Calculated properties

* hydroxylated monoclinic-phase ZrO₂ (001), bridging OH site density 7.5 per nm², reaction O-H* + Zr(NEtMe)4 → O-Zr(NEtMe)3* + HNEtMe (first ligand exchange), surface supercell of 1.07 nm²: HSE06-D3(BJ)//r²SCAN+rVV10 (remark: not checked against measurements) ΔE_ads before reaction (negative if bound) -2.53 eV, overall reaction energy, from separated reactants to separated products -1.85 eV, E(separated products, best site found) − E(separated reactants) -3.00 eV, reaction energy from separated reactants to adsorbed products, before desorption -2.76 eV, energy required to desorb the gaseous product 0.91 eV
* hexagonal vanadium disilicide (VSi₂) (space group P6₂22, No. 180), random distribution of silicon vacancies, defect-to-lattice-site ratio 3.2:100, corresponding to 5% of the silicon positions: GGA-PBEsol r.m.s. atomic displacement √⟨u²⟩ relative to the lattice sites 0.06 angstrom, largest principal strain against the perfect crystal at equal volume (in any cell, uncertain by up to 2 points) 0.3 %
* polar orthorhombic (Pca21) Hf0.5Zr0.5O2 with Ge on 6.25% of the cation sites, (001) film at +2% biaxial strain, one quasi-random Hf15Zr15Ge2O64 cell, uniform polarization reversal through the tetragonal structure: DFT-LDA (remark: not checked against measurements; the tetragonal structure is distorted) activation barrier for ferroelectric switching 15.5 meV per formula unit, total energy change on polarization reversal with the dopant configuration frozen 7.6 meV per formula unit, ferroelectric polarization Ps along c, half of the total reversal 2P_s 41.6 μC/cm²
* anatase-phase TiO₂ in which 1 Y and 1 Ta replace Ti atoms in a cell of 16 formula units, energetically preferred among sampled configurations, mechanically free, P1 structure: GGA-PBEsol (remark: not checked against measurements) computed bandgap energy 2.17 eV
* cubic diamond (carbon), complex formed by substitutional oxygen and substitutional germanium, lowest formation energy configuration for each q: HSE lowest of the three principal elastic dipole components, charge +1, Fermi level pinned to the VBM (positive = lattice dilation) 23.2 eV, P2 (principal elastic dipole components ordered P1 ≤ P2 ≤ P3, positive = expansive), q = +1, EF = E_VBM 33.8 eV, largest elastic dipole eigenvalue at charge +1, Fermi energy at the valence-band maximum (positive if the lattice expands) 55.5 eV
* zinc blende ZnTe, antimony substitutional on tellurium: DD-RSH-CAM (remark: spin-orbit coupling matters here, and is left out; not converged with the cell's size; a lower state may be missing; this method missed its lab check) ε(0/1-) − Ev 0.65 eV, Ec − ε(0/1-) 2.16 eV
* one W atom on a free-standing h-BN monolayer with a four-atom vacancy (one N atom plus its three nearest neighbors removed), at the saddle point for penetration through the sheet: r²SCAN+rVV10 absolute out-of-plane displacement from the sheet mid-plane 0.00 angstrom, atoms-in-molecules (AIM) charge on W 2.15 e, Hirshfeld spin population of W, N↑ − N↓ 1.30 μ_B, total magnetisation 0 μ_B, shortest tungsten–nitrogen distance 2.02 angstrom, shortest tungsten–boron distance 2.53 angstrom
* two-atom system of uncharged Ti and Mn in free space, unrestricted formalism, lowest electronic state obtained: scalar-relativistic Hartree-Fock (remark: unlike r2SCAN's) net unpaired electron count at an internuclear distance of 0.35 Å 3, net unpaired electron count at an internuclear distance of 1.8 Å 3
* hexagonal palladium silicide (Pd₂Si) (space group P-62m, No. 189), silicon interstitial, Si-Si dumbbell on the Si site, approximately along ⟨001⟩: r²SCAN + dilute-defect thermodynamics (remark: not checked against measurements; the crystal distorts easily, so it may depend on the cell; may depend on the cell's size) apparent defect formation energy at 300 °C, stoichiometric composition 0.62 eV, apparent defect formation energy at 300 °C, 0.2 at.% excess Pd 1.66 eV, apparent defect formation energy at 300 °C, 0.2 at.% excess Si 0.00 eV
* dissociative ionization of gaseous InFCl₂ into InCl₂ + F⁺ + 2 e⁻ by electron impact: CCSD(T)//ωB97X-D3(BJ) (remark: not checked against measurements) thermochemical onset at 0 K 21.87 eV
* P42/mnm SnO₂ with [Nb_Sn] = 1.7×10²¹ cm⁻³ (6.25% of Sn sites), neutral dopants in a periodic supercell, undoped r2SCAN lattice parameters, without SOC: TASK on r²SCAN geometries (remark: not checked against measurements; dopant states pin the Fermi level, so the carrier count is an estimate) Fermi energy measured from the bottom of the conduction band 0.273 eV
* substitutional N at the O site in amorphous In₂O₃, O site with original O–In bond lengths of 2.06, 2.13, 2.21 and 2.44 Å, EF at the CBM, referenced to ½N₂ and ½O₂: HSE (remark: a learned potential made the glass; not checked against measurements, and a related check on crystals missed; a single hole may be bound too weakly; one site in one model) E^f (q = 0) 4.91 eV
* substitutional Sb atom in the top layer of Al(111): BEEF-vdW on rescaled rev-vdW-DF2 geometries (remark: the same calculation in rev-vdW-DF2 missed its lab check on pure metals) ΔE_sub (Sb from SbH₃(g) − 3/2 H₂(g), Al to Al(s)) -1.28 eV, energy of the impurity at this site relative to the same kind of site 4.7 Å deep (negative means more stable here) -1.14 eV
* dissociation of adsorbed HCO into adsorbed CH and an adsorbed O atom on Al-terminated γ-TiAl(110): harmonic transition-state theory on r²SCAN+rVV10//rev-vdW-DF2 (remark: the same calculation in rev-vdW-DF2 missed its lab check on barriers; the slab's lower magnetic state isn't used) lg(k_fwd/s⁻¹) at 200 °C 10.7, lg(k_fwd/s⁻¹) at 300 °C 11.2, lg(k_fwd/s⁻¹) at 400 °C 11.5, base-10 logarithm of the per-site reverse rate constant in s⁻¹ at 300 °C and unit coverages -9.9
* amorphous InGaZnO₄ quenched at 3 K/ps, O atom (bonded to 1 In and 2 Ga; 2.71 Å from the defect) at interstitial H (charge -1; as H on metal; nearest metals Zn at 1.5 Å, Ga at 2.5 Å, Ga at 2.7 Å, In at 2.9 Å and Ga at 3.0 Å): r²SCAN (remark: such values missed their lab check; a learned potential made the glass; usually not the lowest form at this charge; includes a lasting rearrangement of the glass) nuclear quadrupole coupling constant C_Q of ¹⁷O 5.71 MHz, EFG asymmetry parameter η 0.46
* bcc Mo grain boundary (Σ13, symmetric tilt, plane (510), rotation axis [001]): RPBE (remark: not checked against measurements) work of separation of the interface 4.21 J/m²